DFT results

compound & space group & method & K_0 [GPa] \\
\hline
Co3 Pt4 W2 & C2/m & PET-OMat-S (machine-learned potential) & 243 \\